Simulation summary

reaction NiCl* → Ni* + Cl* on Ni-terminated δ-Ni2Si(100) (axes b < a < c) precovered with 15.3 Si per nm², 1.05 nm² cell by optB88-vdW//rev-vdW-DF2 (remark: this method puts whole depositions too far uphill; a bond is so stretched that an adsorbate may be little more than its pieces) → reaction energy relative to isolated adsorbed species, without coadsorbate interactions -0.33 eV
gaseous VH(NHMe)3⁻, triplet, anion of: hydridotris(methylamido)vanadium by ωB97M-V//ωB97X-D3(BJ) (remark: the singlet is spin-contaminated, so the true gap is probably about twice this) → electronic energy difference (singlet minus triplet) 0.50 eV
amorphous HfO2 with a surface OH density of 6.7 nm⁻², N atom (bonded to 2 C and Al, and to Hf of the surface) of intact adsorbed Al(NMe2)3, coverage 0.84 per nm² by r²SCAN ΔSCF on r²SCAN+rVV10 geometries (remark: its lab check passed, but had no case like this; one small patch, and a learned potential made the glass; at best metastable, as a reacted form is lower) → N 1s core ionization energy (relative to the vacuum level of the surface with no adsorbate, calibrated using one experimental peak) 402.87 eV
hydroxylated bixbyite In2O3(111), with 3.4 bridging OH per nm², reaction OH* + AcOH → OAc* + H2O (surface group's replacement), 1.78 nm² cell by HSE06-D3(BJ)//r²SCAN+rVV10 (remark: not checked against measurements; the product isn't quite the equation's) → overall reaction energy, from separated reactants to separated products -0.91 eV, reaction energy ΔE, separated reactants → adsorbed products (before desorption) -1.60 eV, desorption energy of the gas-phase product 0.69 eV